BiPtSbO₆ (P-31c, #163), at a temperature of 300 K | r²SCAN | median heat-carrier MFP: 36 nm | median heat-carrier speed: 2.2 km s⁻¹ | thermal-conductivity-weighted median phonon lifetime: 17 ps
ZnIn₂O₄ (zinc indate) (Pnma, #62), at a temperature of 600 K | r²SCAN | median heat-carrier MFP: 12 nm | median heat-carrier speed: 2.5 km s⁻¹ | thermal-conductivity-weighted median phonon lifetime: 4.9 ps